Task: estimate the PBE result for Li2TaPO6 in R3.
Answer: mean atomic volume 9.1 Å³/atom

Task: estimate the PBEsol result for TiTaNbCo9 in P4mm (-2% biaxial strain in the (001) plane).
Answer: DOS within ~0.4 eV of E_F 1.141 states/eV per atom

Q: What does PBE+D3(BJ) give for CrVS4 in P-6m2?
A: The mean atomic volume is 15.9 Å³/atom.

Q: What does r2SCAN give for rutile NiF2 in P42/mnm (+1.6% biaxial strain in the (001) plane) (remark: doubtful)?
A: The largest Ni–ligand distance in the first coordination shell is 2.014 Å.

Task: estimate the LDA result for SnGe3Si2N8 in Pm.
Answer: calculated smallest direct gap 2.308 eV

Q: What does r2SCAN+D3(BJ) give for PbBe2Ge2 in P4/nmm (remark: doubtful: it includes the strain energy of another functional's geometry)?
A: The formation energy from the elements is 0.33 eV per atom.

Task: estimate the PBEsol result for KRbY2Cd2As4 in Cm (+3% biaxial strain in the (001) plane, other dimensions held).
Answer: average distance from each atom to its closest neighbor 2.905 Å, minimum first-shell distance around Rb 3.374 Å and largest Rb–ligand distance in the first coordination shell 4.364 Å

Task: estimate the AM05 result for InGaAl2P4 in Pmm2.
Answer: calculated bandgap 1.48 eV

Task: estimate the PBE result for MnRuO3 in R3c.
Answer: formation energy from the elements -1.19 eV per atom

Q: What does PBEsol give for CaCl2-type CaBr2 in Pnnm?
A: The calculated bandgap is 4.51 eV.

Task: estimate the r2SCAN result for ZrAl in P4/mmm.
Answer: incompressibility 109 GPa

Q: What does PBEsol give for L21 CrCo2Al (+1.5% biaxial strain in the (111) plane)?
A: The mean atomic volume is 11.4 Å³/atom.